Calculated properties

According to LDA, scheelite-type LiScF<sub>4</sub> (001) (10.0 Å thin film) has a calculated direct band gap of 5.977 eV.
According to LDA, Fe<sub>3</sub>NiSi<sub>4</sub> [R3, rhombohedral] has a near-Fermi-level density of states (DOS, window half-width ≈ 0.4 eV) of 0.612 states/eV per atom, a spin polarization ratio near the Fermi energy of -39.99 % and a maximum local spin moment of 0.699 μB.
According to r²SCAN+D3(BJ)-ATM, neutral interstitial copper (Cu<sub>i</sub>) in CaCu<sub>2</sub>Al [R-3m, rhombohedral] (supercell size: 32 atoms, reference: pure elements) (remark: doubtful: it includes the strain energy of another functional's geometry) has a formation energy E<sub>f</sub> of 0.7 eV.
At the optB88-vdW level, a neutral nickel vacancy defect (Vac<sub>Ni</sub>) in TiNi<sub>2</sub>Si<sub>6</sub> [P-3m1, trigonal] (periodic cell with 36 atoms) shows a near-Fermi-level density of states (DOS, window half-width ≈ 0.4 eV) of 0.401 states/eV per atom.
At the PBEsol level, the neutral nitrogen interstitial (N<sub>i</sub>) in Ba<sub>3</sub>Ir<sub>4</sub>In<sub>4</sub> [I-42m, tetragonal] (periodic cell with 33 atoms) shows a near-Fermi-level density of states (DOS, window half-width ≈ 0.4 eV) of 0.648 states/eV per atom.
At the HSE12s level, MgRhSi<sub>2</sub> (010) [Cmcm, orthorhombic] (17.9 Å thin film) shows a calculated bandgap energy of 0.0 eV.
At the HSE06 level, neutral molybdenum on the zirconium site (Mo<sub>Zr</sub>) (12-fold site) in Zr<sub>4</sub>MoIn<sub>3</sub> [P4/mmm, tetragonal] (periodic cell with 32 atoms) shows a near-Fermi-level density of states (DOS, window half-width ≈ 0.4 eV) of 0.503 states/eV per atom.
At the vdW-DF2 level, a gold-on-rhodium substitution (Au<sub>Rh</sub>) in BaRh<sub>3</sub>B<sub>2</sub> [P6/mmm, hexagonal] (1/18 substitution) shows a near-Fermi-level density of states (DOS, window half-width ≈ 0.4 eV) of 0.375 states/eV per atom.
According to r2SCAN, VCu<sub>2</sub> (110) [I4/mmm, tetragonal] (8.8 Å thin film) has a vacuum work function of 4.3 eV.
According to HSE06, a sulfur-on-oxygen substitution (S<sub>O</sub>) in ZnO [Pm-3n, cubic] (1/12 substitution) has a calculated largest energy gap near the Fermi level of 2.431 eV and a calculated E<sub>gap</sub> (HOMO-LUMO) of 2.431 eV. Experiment gives undoped ZnO (P63mc) a band gap of 3.2 eV (bulk).
At the mBEEF level, NiAu<sub>8</sub> (001) [I4/mmm, tetragonal] (8.0 Å thin film) (remark: doubtful) shows a near-Fermi-level density of states (DOS, window half-width ≈ 0.2 eV) of 0.373 states/eV per atom.
According to PBEsol, a (110) film of Zr8Sn (about 14 Å thick ({100} on the underlying cubic axes), with Ti for the outermost Zr) has a mean nearest-neighbour (NN) spacing of 2.941 Å, a height difference Δz between the highest and lowest atoms of 10.66 Å and a nearest-neighbour separation between a substitutional atom and the host film of 2.847 Å.
At the PBEsol level, a neutral antimony vacancy defect (Vac<sub>Sb</sub>) (site 4 of 4) in ordered AlP<sub>0.125</sub>As<sub>0.375</sub>Sb<sub>0.5</sub> [Pm, monoclinic] (periodic cell with 32 atoms) (remark: doubtful) shows a net spin magnetic moment per cell of 0.325 μB and a maximum local spin moment of 0.035 μB.
At the HSE06 level, a phosphorus-on-nitrogen substitution (P<sub>N</sub>) (site 3 of 6) in ordered Zr<sub>0.5</sub>Ti<sub>0.5</sub>N [P4mm, tetragonal] (1/24 substitution) (remark: doubtful: it includes the strain energy of another functional's geometry) shows a substitution energy E<sub>sub</sub> of 4.3 eV.
According to r2SCAN, a germanium-on-indium substitution (Ge<sub>In</sub>) in InAsS [P2<sub>1</sub>/m, monoclinic] (1/8 substitution) (remark: doubtful: it relaxed to a cell whose proportions differ from the given one's by over 8%) has a substitution energy E<sub>sub</sub> of 1.3 eV.
At the r2SCAN level, Be substituting for Ge in Mn3Ge [P63/mmc] (16.7% Be) shows a near-Fermi-level density of states (DOS, window half-width ≈ 0.4 eV) of 0.689 states/eV per atom, a spin polarization ratio near the Fermi energy of -34.71 %, a net spin magnetic moment per cell of 60.9 μB and a maximum local spin moment of 3.506 μB.